Calculated properties

CuGeAs₂ [No. 122] was studied in r2SCAN, where its R(450 nm) equals 34 %, its R(550 nm) equals 29 %, its R(633 nm) equals 28 % and its R(650 nm) equals 28 %.